Task: estimate the HSE06+D3 result for CO2 (#136) (at p = 0.5 GPa).
Answer: c-axis length 4.743 Å, crystallographic density D_x 1.703 g/cm^3, mean nearest-neighbour distance 1.162 Å, distance from carbon to the closest atom in its first coordination shell 1.162 Å, distance from C to its farthest first-shell neighbor 1.162 Å and volumetric change -5.678 %
In experiments on CO2 (solid, Pa-3) at ambient pressure, the density is 1.627 g/cm³ (143 K).

Task: estimate the revTPSS result for Na5CuN2 (#139).
Answer: DOS within ~0.2 eV of E_F 0.429 states/eV per atom

Task: estimate the PET-OMat-S (machine-learned potential) result for ScIn3S6 (#148) (biaxial ε_∥ = +1%, (10-10) plane).
Answer: E_strain 1.460 meV atom⁻¹ and ⟨σ_∥⟩ (tension positive) 1.038 GPa

Task: estimate the r²SCAN+D3(BJ) result for W4S4Te3Se (#8) (-2.4% strain applied along the [010] axis).
Answer: distance from W to its farthest first-shell neighbor 2.702 Å and mean transverse normal strain 0.429 %